We ran rev-vdW-DF2 on Mg8AuAl2 in Immm (remark: doubtful: it includes the strain energy of another functional's geometry) and found that its ΔHf is -0.13 eV per atom.

We ran r²SCAN on a (110)-oriented W₅Mo surface in C2/m (9.0 Å film) and found that its average nearest-neighbour interatomic distance is 2.632 Å, its vertical distance between the film's topmost and bottommost nuclei is 7.595 Å and its smallest interatomic separation is 2.564 Å.

We ran r²SCAN+D3(BJ) on the point defect Se(In)× in a sheet of InSbSSe₂ (35-atom cell) and found that its total spin magnetic moment of the cell is 1 μB and its highest spin moment of any atom is 0.221 μB.

When a thin film exposing the (0001) face of Mn₃Fe (about 12 Å thick ({0001} on the underlying hexagonal axes), with Sn for the outermost Fe) is calculated with HSE06, the calculated band gap is 0.00 eV.

When a sheet of Pb8S4Te3Se is calculated with HSE06@PBE (remark: doubtful), the electron affinity χ is 2.88 eV.

When Cu substituting for B (6-fold site) in MgB4 in Pnma (1 in 32) is calculated with SevenNet-l3i5 (machine-learned potential), the substitutional energy is 2.03 eV.

We ran HSE06 on CsSnSb in P63mc and found that its ΔHf is -0.38 eV per atom.

When Th₂NAsO in P3m1 is calculated with HSE06, the calculated width of the largest electronic gap close to EF is 1.549 eV and the calculated energy separation between the highest filled and lowest empty states is 1.549 eV.

We ran HISS+SOC on a (112̄0)-oriented ordered InP₀.₂₅As₀.₂₅Sb₀.₅ surface in P3m1 (6.6 Å film) (remark: doubtful: it includes the strain energy of another functional's geometry) and found that its surface energy γ is 0.48 J/m^2.

When the point defect P(B)× in Al₃BP₂As₂ in Pmm2 (72-atom cell) is calculated with HSE06, the calculated width of the largest electronic gap close to EF is 0.354 eV and the calculated energy separation between the highest filled and lowest empty states is 0.000 eV.

We ran HSE06 on Sc substituting for Nb in Ba3SrNb2O9 in P-3m1 (1 in 4) and found that its substitutional energy is 3.80 eV.

We ran r²SCAN on ZrTi₂Ni₉ in C2/m and found that its length of lattice vector a is 8.874 Å, its cell parameter along the b axis is 5.125 Å and its c-axis lattice parameter is 6.930 Å.

When the point defect V(In)× (site 1 of 2) in Pt₁₂PdIn₃ in P4/mmm (32-atom cell, from the pure elements) is calculated with PBEsol, the formation enthalpy is 2.89 eV.

When Ta₂CrS₆ in C2/m is calculated with rVV10, the density of states N(E) averaged over approximately EF ± 0.2 eV is 0.322 states/eV per atom, the spin polarisation near the Fermi level is -54.11 %, the Voigt–Reuss–Hill shear modulus is 21.71 GPa, the modulus of elasticity (Hill average) is 55.63 GPa, the highest spin moment of any atom is 2.369 μB and the Poisson's ratio (Voigt–Reuss–Hill average) is 0.281.

When the point defect I(Te) (site 4 of 5) in HfSeTe in Cm (1 in 10) is calculated with r²SCAN+rVV10 (remark: doubtful: it includes the strain energy of another functional's geometry), the substitutional energy is -0.32 eV.

When Rb₂PdCl₃I in Amm2 is calculated with PBEsol, the calculated band gap is 1.12 eV.

When a (110)-oriented ZrTaC surface in C2/m (12.1 Å film) is calculated with HSE06, the calculated band gap is 0.00 eV.

When the point defect V(Se)× (site 4 of 7) in Cd₆HgSe₇ in R3m (42-atom cell) is calculated with HSE06, the calculated width of the largest electronic gap close to EF is 1.144 eV and the calculated energy separation between the highest filled and lowest empty states is 1.144 eV.

We ran vdW-DF2 on the point defect As(S) (site 1 of 8) in Hf₂ZrNbS₈ in P3m1 (1 in 24) (remark: doubtful: it includes the strain energy of another functional's geometry) and found that its substitutional energy is 3.10 eV.

We ran SevenNet-l3i5 (machine-learned potential) on ordered Li₂Zr₀.₅Ti₀.₅O₃ in C2 and found that its ΔHf is -2.66 eV per atom.

We ran r²SCAN+rVV10 on a (001)-oriented HfNi₄P₂ surface in P4₂/mnm (5.3 Å film) and found that its surface energy γ is 2.45 J/m^2.

We ran HSE06 on the point defect V(Mg)× (site 3 of 3) in SrCa₂Mg₉ in R3̄m (48-atom cell, from the pure elements) (remark: doubtful: it includes the strain energy of another functional's geometry) and found that its formation enthalpy is 0.87 eV.

When the point defect Zn(Co) in La₃Co₂Sn₇ in P2/m (1 in 4) is calculated with PBEsol, the density of states N(E) averaged over approximately EF ± 0.4 eV is 0.524 states/eV per atom.

We ran r²SCAN+rVV10 on RuCo₂NiPtAl₅ in Amm2 (remark: doubtful: it includes the strain energy of another functional's geometry) and found that its ΔHf is -0.68 eV per atom.

We ran r²SCAN-L on MgYCu₄ in F4̄3m and found that its mean atomic volume is 15.5 A^3/atom.

We ran r²SCAN on the point defect Ti(Rh)× in Ti₄Rh₃ in R3̄ (28-atom cell) and found that its density of states N(E) averaged over approximately EF ± 0.4 eV is 0.971 states/eV per atom.

When CaMg₅Al₂ in C2/m is calculated with PET-OMat-S (machine-learned potential), the mean atomic volume is 23.0 A^3/atom.

We ran HSE06 on the point defect Hᵢ× in Sr₃CuSn₃ in P1̄ (28-atom cell, from the pure elements) (remark: doubtful: it includes the strain energy of another functional's geometry) and found that its formation enthalpy is 0.14 eV.

When Ni₈Te in I4/mmm is calculated with r²SCAN, the density of states N(E) averaged over approximately EF ± 0.2 eV is 1.138 states/eV per atom, the spin polarisation near the Fermi level is -60.40 % and the highest spin moment of any atom is 0.588 μB.

We ran MACE-MPA-0 (machine-learned potential) on the point defect Br(Se) in SnSe (tin selenide) in I4/mmm (1 in 18) and found that its substitutional energy is -0.39 eV.

We ran LDA on a (010)-oriented TiWNi₂Si₂ surface in P2₁/m (7.2 Å film) and found that its WF is 4.85 eV.

We ran r²SCAN on CaMgCo₃O₈ in Cm and found that its crystallographic density Dx is 4.546 g/cm³, its average nearest-neighbour interatomic distance is 1.888 Å, its length of lattice vector a is 10.40 Å, its cell parameter along the b axis is 5.677 Å, its c-axis lattice parameter is 4.836 Å and its β (conventional cell) is 109.2 degrees.